DFT results

## orthorhombic PdS2 (Pbca), sheet, 1 layer
rev-vdW-DF2 results
cleavage energy: 0.4 J/m2